Computed values

Formula	Space group	Case	Method	Remark	Isotropic ¹³⁹La hyperfine coupling a [MHz]	Axial ¹³⁹La hyperfine coupling b (A∥ = a + 2b) [MHz]
hexagonal lanthanum sesquioxide	P-3m1, no. 164	substitutional Cu on the La site, charge -1, spin 1/2, about Cs symmetry, nucleus: La with 7 O at 2.34 to 2.94 Å, 5.01 Å from the atom with the most spin	DD-PBE0 on HSE06 geometries	hardly checked against measurements for such a metal; the isotropic part lacks core polarization	7.36	2.34